Calculated properties

Formula, Symmetry, Case, Functional, Remark, Result
the gas-phase ligand exchange CoCp2 + Al(CH3)3 → Co(CH3)Cp + Al(CH3)2Cp, -, -, ωB97X-D3(BJ) (ωB97X-V for some structures), spin-contaminated, "transition-state entropy at 298 K and 1 bar (relative to the separated reactants, doublet path, step 2 of 2) -196.3 J/(mol K); zero-point contribution to the transition-state enthalpy (relative to the separated reactants, doublet path, step 2 of 2) 9.8 kJ/mol"
titanium monosilicide (TiSi), Pnma, "Li diffusing interstitially, axes b < c < a", DFT (r2SCAN), not checked against measurements, migration barrier (along [010]) 1.65 eV; migration barrier (in all three dimensions) 2.10 eV; solution energy at the highest saddle (against bulk Li) 4.42 eV
lone Ti adatom on stepped Cu(111) at the B step (triangular microfacet), -, -, DFT (PBEsol), -, energy at the step's foot relative to the terrace -0.955 eV
formation of C* and O* from CO* on Mo(321) already covered by 9.0 CO per nm², -, 1.11 nm² cell, harmonic transition-state theory on RPBE//rev-vdW-DF2, the surface itself rearranges; the layer rearranges into a lower form than its reference; the layer has a lower arrangement that the search missed; counts from the reactant's rearranged layer; the search may have missed a lower arrangement of the layer; no saddle was found on the path, log10 of the forward rate constant in s⁻¹ (200 °C) 13.0; log10 of the forward rate constant in s⁻¹ (300 °C) 13.1; log10 of the forward rate constant in s⁻¹ (400 °C) 13.1
fully passivated Si(100)-2×1 with one OH on each dimer atom along one side of the row and one H on each along the other, -, "band of the C-C stretch of CH3 bonded to C (mixed with the rock of CH3 bonded to C; the higher in wavenumber of 2 such; 2 modes per cell) at the reacting site after the step O-H* + Hf(NEtMe)4 → O-Hf(NEtMe)3* + HNEtMe, 1.2 nm² cell", rev-vdW-DF2, not checked against measurements; the product may have lower forms, "infrared intensity (per cell, field normal to the surface) 2.2 km/mol"
the aqueous cleavage of the Hf-O bond of Hf(OH)3-OTi(OH)3 (a cluster model of doped or mixed HfO2) by HF with H3O⁺, -, "3 further explicit waters, etchant at 1 mol/L, its parts already together, a path on which the metal first binds the new group", LC-ωPBE-D3(BJ)/SMD//B3LYP-D4, "this method missed its lab check; the change with temperature is unreliable; the metal has fewer neighbors than in many solids, so may react far more easily than its film; the metal may hold too few waters; ωB97M-V's barriers on metals are below measured ones; forms with a further bridge, which can be much lower, were left out", "log10 of the Eyring rate per bond in s⁻¹ (80 °C, 1 mol/L of preassociated etchant) 1.9"
HZO (HfZrO4), Pc, "Ti_Hf–C_O, polar orthorhombic phase, Hf and Zr in alternate (001) planes, charge +1, spin 1/2, on the O site with 2 Hf and 1 Zr at a mean 2.11 Å, about C1 symmetry, nucleus: O with 2 Zr at 2.00 to 2.08 Å and 1 Ti at 2.33 Å, 2.64 Å from the atom with the most spin", hybrid DFT (HSE06), this charge is never the stable one, isotropic ¹⁷O hyperfine coupling a -13.0 MHz; axial ¹⁷O hyperfine coupling b (A∥ = a + 2b) -4.19 MHz; net spin on the atom (in its Voronoi cell) 0.029 electrons; net s spin on the atom (in its PAW sphere) 0.002 electrons; net p spin on the atom (in its PAW sphere) 0.020 electrons
lithium niobate (LiNbO3), R3c, "LiNbO3-type structure, in biaxial tension in (11-20), equal strains in the plane, free along its normal", DFT (PBEsol), not checked against measurements; in r2SCAN an instability sets in before the peak, ideal biaxial strength (first peak of the true stress) 13.2 GPa; engineering biaxial strain at the peak stress 14 %
"hydroxylated rutile SnO2(110) (4.7 terminal OH nm⁻², 4.7 bridging OH nm⁻²)", -, "reaction O-ZnEt* + H2O → O-Zn(OH)* + C2H6 (co-reactant's ligand exchange; following O-H* + ZnEt2 → O-ZnEt* + C2H6; the grafted Zn is bonded to one O and one OH of the surface), 1.29 nm² cell", transition-state theory on r²SCAN+rVV10, this method missed its lab check on barriers; a lower path may exist; sensitive to the slab's thickness, "log10 of the rate of crossing the barrier in s⁻¹ (from the gas at 1 Torr, per free site, 200 °C) -0.4; log10 of the rate of crossing the barrier in s⁻¹ (from the gas at 1 Torr, per free site, 300 °C) -0.2; log10 of the rate of crossing the barrier in s⁻¹ (from the gas at 1 Torr, per free site, 400 °C) 0.1; log10 of the rate constant of crossing the barrier in s⁻¹ (from the adsorbed state, 100 °C) -1.1; log10 of the rate constant of crossing the barrier in s⁻¹ (from the adsorbed state, 200 °C) 1.8; log10 of the rate constant of crossing the barrier in s⁻¹ (from the adsorbed state, 300 °C) 3.7"
bilayer of ZrSSe (S-Zr-Se from the bottom) on ZrSSe (Se-Zr-S from the bottom) in AcB AcB stacking, -, "sites lettered from the bottom, anions in capitals", DFT (LDA), not checked against measurements, energy relative to AcB CbA stacking -37.79 meV per unit cell; interlayer spacing between the facing atomic planes 2.782 Å; interlayer shear mode of rigid layers 18.6 cm-1; interlayer breathing mode of rigid layers 40.1 cm-1
the reaction Ni(CH2CHCH2)2* → Ni(CH2CHCH2)(CH2CHCH)* + H* on Ni-terminated δ-Ni2Si(100) (axes b < a < c) precovered with 6.7 CH3 per nm², -, 1.05 nm² cell, optB88-vdW//rev-vdW-DF2, "the same calculation in rev-vdW-DF2 missed its lab check on clean surfaces' barriers; the surface itself rearranges; the layer rearranges into a higher form than its reference, and a lower one may exist; getting through the layer probably has a higher barrier; it binds differently on the clean surface", "energy of the transition state less that on the clean surface, both relative to the gas 2.30 eV"
monoclinic zirconium dioxide, -, "Ru_Zr defect, charge +2, spin 1, about C1 symmetry, nucleus: O with 1 Ru at 2.01 Å and 3 Zr at 2.21 to 2.34 Å, 2.01 Å from the atom with the most spin", PBEsol on HSE06 geometries, the ground state is unsure, isotropic ¹⁷O hyperfine coupling a -1.78 MHz; axial ¹⁷O hyperfine coupling b (A∥ = a + 2b) 3.77 MHz; quadrupole coupling eQVzz/h of ¹⁷O -5.79 MHz; net spin on the atom (in its Voronoi cell) 0.071 electrons
Ti2AlN, P63/mmc, Be diffusing interstitially, RPBE on r²SCAN geometries, not checked against measurements, migration barrier (within the (001) plane) 0.85 eV; upper bound on the migration barrier (in all three dimensions) 4.33 eV; solution energy at the highest saddle (against bulk Be) 1.94 eV
gas-phase dissociative ionization e⁻ + W(CO)4(PMe3) → W(CO)4 + PMe3⁺ + 2 e⁻, -, -, PBE0-D3(BJ)//ωB97X-D3(BJ), not checked against measurements, thermochemical threshold energy at 0 K 9.87 eV
"CO2 adsorbed on aminated monoclinic HfO2(001), with 3.8 bridging NH2 and 3.8 bridging OH per nm²", -, "coverage 0.95 per nm², intact", r²SCAN+rVV10, "the surface is metastable, as it has a lower form; at best metastable, as a reacted form is lower in r2SCAN+rVV10", net Bader charge on the adsorbate -0.25 e; vacuum level shift on adsorption 1.06 eV
wurtzite aluminum nitride, -, "Zr_Al–Zn_Al, charge -1, spin 1/2, about Cs symmetry, nucleus: N with 3 Al at 1.84 to 1.87 Å and 1 Zr at 2.13 Å, 2.13 Å from the atom with the most spin, mean of 2 alike", DD-PBE0 on HSE06 geometries, -, isotropic ¹⁴N hyperfine coupling a -1.17 MHz; axial ¹⁴N hyperfine coupling b (A∥ = a + 2b) 1.67 MHz; quadrupole coupling eQVzz/h of ¹⁴N -0.73 MHz; net spin on the atom (in its Voronoi cell) 0.047 electrons
an extra Ni atom in amorphous sp²-bonded BN, -, Fermi level at mid-gap, HSE06 on r²SCAN geometries, not checked against measurements; the glass is a bond-switching model, most stable charge state 1 e
alpha-aluminum oxide, -, "Zn_Al–N_O, charge -1, spin 1/2, about C1 symmetry, nucleus: O with 4 Al at 1.85 to 1.99 Å, 2.63 Å from the atom with the most spin", PBEsol on HSE06 geometries, -, isotropic ¹⁷O hyperfine coupling a -9.74 MHz; axial ¹⁷O hyperfine coupling b (A∥ = a + 2b) -7.45 MHz; quadrupole coupling eQVzz/h of ¹⁷O 2.00 MHz; net spin on the atom (in its Voronoi cell) 0.045 electrons
otherwise bare AlSb(110), -, "reaction H2(g) + CH3* → H* + CH4(g) (exchange with a surface group; the molecule's H atom bonds to the surface group's C atom, and the rest of the molecule stays on the surface) at a surface Al atom, a neighbouring Sb bears H, 1.61 nm² cell", r²SCAN+rVV10, -, Bader charge of the reacting C atom at the transition state -0.68 e
transition state of the gas-phase oxidative addition MoCp2 + GeH4 → MoH(GeH3)Cp2, -, singlet path, ωB97X-D3(BJ), spin-contaminated, magnitude of the imaginary frequency 226 cm-1; total Hirshfeld charge on the first reactant's atoms 0.01 e; magnitude of the net spin population on the first reactant's atoms 0.08
reaction CH3C(O)OOH + Si(OH)3(SiH(SiH3)2) → CH3COOH + Si(OH)3(OSiH(SiH3)2) in water, -, "undissociated molecules at 1 mol/L in pure water, no explicit solvent", ωB97M-V/C-PCM//B3LYP-D4, checked against only a few measurements, Gibbs energy of reaction at 25 °C -522.8 kJ/mol
"hydroxylated α-cristobalite SiO2(101) (single silanols, 4.9 OH/nm²)", -, "reaction O-SiH3* + tBuOH → O-SiH2(OtBu)* + H2 (co-reactant's ligand exchange; following O-H* + SiH3(NiPr2) → O-SiH3* + HNiPr2; the grafted Si is bonded to one O of the surface), 1.63 nm² cell", r²SCAN+rVV10, -, "Si-O distance at the transition state (a bond that the reaction forms) 1.77 Å; H-O distance at the transition state (a bond that the reaction forms) 1.41 Å; H-H distance at the transition state (a bond that the reaction forms) 1.06 Å; O-H distance at the transition state (a bond that the reaction breaks, shorter of two) 1.06 Å; O-H distance at the transition state (a bond that the reaction breaks, longer of two) 1.16 Å; Si-H distance at the transition state (a bond that the reaction breaks) 1.82 Å"
sinoite (disilicon dinitride oxide), -, "N_O–N_O, in its lowest form at each charge", DFT (r2SCAN), not checked against measurements, lowest principal value of the elastic dipole (positive if it expands the crystal) (charge 0) 4.5 eV; middle principal value of the elastic dipole (positive if it expands the crystal) (charge 0) 7.2 eV; highest principal value of the elastic dipole (positive if it expands the crystal) (charge 0) 13.9 eV
Zn4SeS3, P-43m, "interstitial C, an ordered alloy", hybrid DFT (HSE06), a lower state may be missing; this method missed its lab check, lowest stable charge -1 e